compound & symmetry & system & method & remark & result \\
\hline
C11H6As2Fe3O9 & Cmc2_1, No. 36 & - & r2SCAN+rVV10 & - & energy above hull 315 meV/atom; cohesive energy 5.21 eV/atom; density 2.41 g/cm³ \\
Rb2KCl3 & Immm & - & r2SCAN+rVV10 shifted to the HSE06 gap & - & onset of direct absorption at 1 per μm 6.42 eV; computed onset above band gap 0.02 eV; onset of direct absorption at 10 per μm 7.18 eV; direct absorption at 589 nm 0.00 per μm; efficiency of an ideal solar cell 0.5 μm thick by direct absorption 0.0 % \\
Mg8Ag2In & Imm2 & - & DFT-r2SCAN & - & mean Bader basin volume (Mg) 9.1 Å³; mean Bader basin volume (Ag) 52.4 Å³; mean Bader basin volume (In) 54.4 Å³ \\
La4AuAsS2 & P2/m, No. 10 & - & r2SCAN+rVV10 & - & plasma frequency 2.29 eV; rms Fermi velocity 2.87 ×10⁵ m/s; resistivity times mean free path 28.6 ×10⁻¹⁶ Ω m²; lowest plasma frequency 1.98 eV; highest plasma frequency 2.60 eV; resistivity times mean free path along best axis 22.0 ×10⁻¹⁶ Ω m² \\
YAgGe2S6 & C2/c, No. 15 & - & r2SCAN shifted to the HSE06 gap & - & refractive index at long wavelengths 2.48; electronic permittivity 6.16; refractive index at 589 nm 2.67; birefringence at long wavelengths 0.072; birefringence at 589 nm 0.086; onset of direct absorption at 1 per μm 2.67 eV \\
La4SbSe2S & Imma & 121Sb Mössbauer spectrum & r2SCAN+rVV10 & - & isomer shift against InSb (Sb) 1.18 mm/s; quadrupole coupling (Sb) 0.28 mm/s \\
BaPt3Al5 & Cmcm & - & DFT-r2SCAN & - & energy of formation -0.98 eV/atom \\
NbTe3 & P2_1/m, No. 11 & - & r2SCAN+rVV10 & - & plasma frequency 3.88 eV; rms Fermi velocity 6.65 ×10⁵ m/s; resistivity times mean free path 24.5 ×10⁻¹⁶ Ω m²; lowest plasma frequency 1.05 eV; highest plasma frequency 6.00 eV; resistivity times mean free path along best axis 12.1 ×10⁻¹⁶ Ω m² \\
Y7Ir2Te2 & Imm2, No. 44 & - & DFT-r2SCAN & - & interband ε2 (3 eV) 10; interband ε2 (5 eV) 7.6 \\
Sc2Ir2Al & Immm, No. 71 & - & DFT-r2SCAN & metallic, and in good metals electrons carry most of the heat & bulk over shear modulus 3.07; longitudinal sound speed 4.85 km/s; transverse sound speed 2.31 km/s; mean sound speed 2.60 km/s; Debye temperature 297 K; minimum lattice thermal conductivity 0.78 W/(m K) \\
NdNi2As2 & I4/mmm, No. 139 & - & DFT-r2SCAN & - & field gradient Vzz (Ni) 1.38 ×10²¹ V/m²; field gradient's asymmetry (Ni) 0.00; quadrupole coupling size (Ni) 5.40 MHz; highest NQR line (Ni) 2.70 MHz; field gradient Vzz (As) 15.4 ×10²¹ V/m²; field gradient's asymmetry (As) 0.00 \\
Na3Sc2(PO4)3 & Cc & - & DFT-r2SCAN & - & nearest neighbours (P–O) 1.53 Å; nearest neighbours (Sc–O) 2.02 Å; nearest neighbours (Na–O) 2.34 Å \\